Computed values

AgCrTe2 (P-3m1)
functional: AM05
magnetic moment: 0.78 Bohr magnetons per atom

Fe13Co3 (P4/mmm)
functional: PBEsol
magnetic moment: 2.25 Bohr magnetons per atom

RbMnHfF7 (Cmcm)
functional: PBE+U
magnetic moment: 0.50 Bohr magnetons per atom

CoB12C2 (R-3m)
functional: PBE
magnetic moment: 0.12 Bohr magnetons per atom

Mn2HgTe3 (I-4m2), AFM, alternating (100) planes
functional: HSEsol
magnetic moment: 0.00 Bohr magnetons per atom

MoFe2B4 (Immm), +0.75% uniaxial deformation along [001]
functional: PBEsol
magnetic moment: 0.20 Bohr magnetons per atom

EuPtSn (Pnma)
functional: PBE+U
magnetic moment: 2.38 Bohr magnetons per atom

tetrairon nitride (Pm-3m), +1% uniaxial deformation along [001]
functional: LDA (VWN)
magnetic moment: 1.46 Bohr magnetons per atom
experiment: unstrained Fe4N (Pm-3m): saturation moment per atom = 1.8 μB